Simulation summary

amorphous InGaZnO4 of low density (5.53 g/cm³), In atom (neighbours O at 2.03, 2.09, 2.17, 2.18 and 2.21 Å; nearest metal In at 3.12 Å; 2.29 Å from the defect) at an O vacancy (charge +1; the missing O was bonded to 3 In; nearest metals In at 2.1 Å, In at 2.3 Å, In at 2.4 Å, Ga at 3.6 Å and Zn at 3.7 Å)
functional: LAK on r2SCAN geometries
remark: not checked against measurements; a learned potential made the glass; the isotropic part lacks core polarization; this form is never the stable one in HSE06
isotropic ¹¹⁵In HFCC: 109 MHz
principal value of A(¹¹⁵In) with the smallest magnitude: 105 MHz
principal value of A(¹¹⁵In) with the second-largest magnitude: 107 MHz
¹¹⁵In hyperfine interaction along the principal axis of strongest coupling: 114 MHz